formula & space group & case & theory & computed lowest direct bandgap [eV] & experimental value \\
\hline
SnSi7 & I-42m, tetragonal & - & GW (G0W0@PBE) & 1.089 & - \\
wurtzite CdS & - & +1% [11-20] uniaxial strain & r2SCAN meta-GGA & 1.680 & unstrained CdS (greenockite, P63mc): band gap = 2.4 eV \\